DFT results

[r2SCAN with HSE06's shift] melt-quenched amorphous Al2O3–La2O3–HfO2–ZrO2 (24.1 mol% Al2O3, 21.9 mol% La2O3, 40.9 mol% HfO2, 13.1 mol% ZrO2) (remark: a learned potential made the glass): calculated optical band gap (Tauc) = 5.65 eV, refractive index at 633 nm = 1.972
[r2SCAN with HSE06's shift] melt-quenched amorphous HfO2–SiO2–Nb2O5–La2O3 (55.9 mol% HfO2, 32.4 mol% SiO2, 6.1 mol% Nb2O5, 5.6 mol% La2O3) (remark: a learned potential made the glass): calculated optical band gap (Tauc) = 4.74 eV, refractive index at 633 nm = 1.899
[r2SCAN with HSE06's shift] melt-quenched amorphous Ga28Ge8Si20Se44 (at.%) (remark: a learned potential made the glass; this method failed a lab check: Tauc gap, between like materials): calculated optical band gap (Tauc) = 1.42 eV
[r2SCAN with HSE06's shift] melt-quenched amorphous Ta2O5–Al2O3–HfO2–MgO (43.5 mol% Ta2O5, 17.7 mol% Al2O3, 21 mol% HfO2, 17.7 mol% MgO) (remark: a learned potential made the glass): calculated optical band gap (Tauc) = 4.86 eV, refractive index at 633 nm = 1.985
[r2SCAN with HSE06's shift] melt-quenched amorphous Al2O3–HfO2–ZrO2–SiO2 (60 mol% Al2O3, 16 mol% HfO2, 16 mol% ZrO2, 8 mol% SiO2) (remark: a learned potential made the glass): calculated optical band gap (Tauc) = 5.76 eV, refractive index at 633 nm = 1.771
[r2SCAN with HSE06's shift] melt-quenched amorphous SnO2–Ga2O3–ZrO2 (72.9 mol% SnO2, 10.5 mol% Ga2O3, 16.6 mol% ZrO2) (remark: a learned potential made the glass): calculated optical band gap (Tauc) = 2.92 eV, refractive index at 633 nm = 2.051
[r2SCAN with HSE06's shift] melt-quenched amorphous Si18As19Te18Se45 (at.%) (remark: a learned potential made the glass; this method failed a lab check: Tauc gap, between like materials): calculated optical band gap (Tauc) = 1.49 eV
[r2SCAN with HSE06's shift] melt-quenched amorphous La2O3–TiO2–TeO2 (20.5 mol% La2O3, 15.7 mol% TiO2, 63.9 mol% TeO2) (remark: a learned potential made the glass): calculated optical band gap (Tauc) = 3.87 eV, refractive index at 633 nm = 2.074
[r2SCAN with HSE06's shift] amorphous Hf28La27Si25Zr20 oxide (remark: a learned potential made the glass): calculated optical band gap (Tauc) = 5.61 eV, refractive index at 633 nm = 1.955
[r2SCAN with HSE06's shift] melt-quenched amorphous Ge38Sb7S55 (at.%) (remark: a learned potential made the glass; this method failed a lab check: Tauc gap, between like materials): calculated optical band gap (Tauc) = 1.45 eV
[r2SCAN with HSE06's shift] melt-quenched amorphous As36Te40Se24 (at.%) (remark: a learned potential made the glass; this method failed a lab check: Tauc gap, between like materials): calculated optical band gap (Tauc) = 0.868 eV
[r2SCAN with HSE06's shift] melt-quenched amorphous Ta2O5–Al2O3–HfO2 (35.3 mol% Ta2O5, 32.8 mol% Al2O3, 31.9 mol% HfO2) (remark: a learned potential made the glass): calculated optical band gap (Tauc) = 4.92 eV, refractive index at 633 nm = 1.955
[r2SCAN with HSE06's shift] amorphous Si72Al28 oxynitride with 23% N (remark: a learned potential made the glass): calculated optical band gap (Tauc) = 6.15 eV, refractive index at 633 nm = 1.655
[r2SCAN with HSE06's shift] melt-quenched amorphous Ta2O5–SiO2–HfO2 (47.1 mol% Ta2O5, 33.8 mol% SiO2, 19.1 mol% HfO2) (remark: a learned potential made the glass): calculated optical band gap (Tauc) = 4.88 eV, refractive index at 633 nm = 1.964
[r2SCAN with HSE06's shift] melt-quenched amorphous Al2O3–ZrO2–SiO2–MgO (35.1 mol% Al2O3, 27 mol% ZrO2, 25.7 mol% SiO2, 12.2 mol% MgO) (remark: a learned potential made the glass): calculated optical band gap (Tauc) = 5.71 eV, refractive index at 633 nm = 1.749
[r2SCAN with HSE06's shift] melt-quenched amorphous Ge44Se33S23 (at.%) (remark: a learned potential made the glass; this method failed a lab check: Tauc gap, between like materials): calculated optical band gap (Tauc) = 1.27 eV
[r2SCAN with HSE06's shift] melt-quenched amorphous Ge42As13Te45 (at.%) (remark: a learned potential made the glass; this method failed a lab check: Tauc gap, between like materials): calculated optical band gap (Tauc) = 0.384 eV
[r2SCAN with HSE06's shift] melt-quenched amorphous HfO2-GeO2 (molar ratio 92:8) (remark: a learned potential made the glass): calculated optical band gap (Tauc) = 5.42 eV, refractive index at 633 nm = 2.079
[r2SCAN with HSE06's shift] melt-quenched amorphous Ge34Te26Se30S10 (at.%) (remark: a learned potential made the glass; this method failed a lab check: Tauc gap, between like materials): calculated optical band gap (Tauc) = 0.877 eV
[r2SCAN with HSE06's shift] melt-quenched amorphous TiO2–La2O3–Ta2O5 (85.7 mol% TiO2, 10.9 mol% La2O3, 3.4 mol% Ta2O5) (remark: a learned potential made the glass): calculated optical band gap (Tauc) = 4.15 eV, refractive index at 633 nm = 2.303
[r2SCAN with HSE06's shift] melt-quenched amorphous Si33Sb20Te32Se15 (at.%) (remark: a learned potential made the glass; this method failed a lab check: Tauc gap, between like materials): calculated optical band gap (Tauc) = 1.07 eV
[r2SCAN with HSE06's shift] amorphous Si80Zr15Mg5 oxide (remark: a learned potential made the glass): calculated optical band gap (Tauc) = 5.93 eV, refractive index at 633 nm = 1.572
[r2SCAN with HSE06's shift] melt-quenched amorphous Nb2O5–TeO2 (9.3 mol% Nb2O5, 90.7 mol% TeO2) (remark: a learned potential made the glass): calculated optical band gap (Tauc) = 3.48 eV, refractive index at 633 nm = 2.205
[r2SCAN with HSE06's shift] melt-quenched amorphous In2O3–SiO2–SnO2–WO3 (61.3 mol% In2O3, 21 mol% SiO2, 9.7 mol% SnO2, 8.1 mol% WO3) (remark: a learned potential made the glass): calculated optical band gap (Tauc) = 2.87 eV, refractive index at 633 nm = 2.020